| crystal | symmetry | system | theory | result |
|---|---|---|---|---|
| La3LuO6 | P3m1 | (11-20) surface, 3.9 Å film | PBE | average nearest-neighbour interatomic distance 2.188 Å; slab thickness between the outermost nuclei 2.469 Å; min. internuclear distance 2.080 Å |
| RuCuAl4 intermetallic | I422, No. 97 | (1 0 0) facet, film 8.9 angstroms in thickness | r2SCAN | average nearest-neighbour interatomic distance 2.507 Å; slab thickness between the outermost nuclei 7.226 Å; min. internuclear distance 2.472 Å |
| CaAg intermetallic | - | thin (001)-oriented layer, approximately 14 Å thick, with Au on the outermost Ag sites | PBEsol | average nearest-neighbour interatomic distance 2.936 Å; height difference Δz between the highest and lowest atoms 11.44 Å; minimum distance d_min from a substitution site to any atom in the rest of the slab 2.796 Å |
| (0001)-oriented β-Ge3N4 surface | - | film 6.1 angstroms in thickness | LDA | average nearest-neighbour interatomic distance 1.769 Å; slab thickness between the outermost nuclei 5.203 Å; min. internuclear distance 1.720 Å |
| Ba2ScTaS6 (barium scandium tantalum sulfide) | R-3, No. 148 | (11-20) facet, film 3.5 angstroms in thickness | PBE | average nearest-neighbour interatomic distance 2.509 Å; slab thickness between the outermost nuclei 2.567 Å; min. internuclear distance 2.344 Å |
| graphite (C) | P63/mmc | sheet, 4 layers | rev-vdW-DF2 | average nearest-neighbour interatomic distance 1.423 Å; height difference Δz between the highest and lowest atoms 10.02 Å; mean layer spacing 3.339 Å |
| (1 1 0)-oriented half-Heusler LuPtBi surface | - | film 11.8 angstroms in thickness | PBE | average nearest-neighbour interatomic distance 2.825 Å; slab thickness between the outermost nuclei 9.925 Å; min. internuclear distance 2.698 Å |
| RuB2 | - | (100) film, about 7 Å thick, with Ir for the outermost Ru | PBEsol | average nearest-neighbour interatomic distance 1.881 Å; height difference Δz between the highest and lowest atoms 5.697 Å; minimum distance d_min from a substitution site to any atom in the rest of the slab 2.076 Å |